With HSE, we obtain for tetragonal ordered YSc0.5In0.5N2 (No. 123) a theoretical smallest direct gap of 0.923 eV. Calculations on rhombohedral AlTlPAs (No. 160) with r2SCAN+D3(BJ)-ATM yield an electron effective mass of 0.04 electron masses.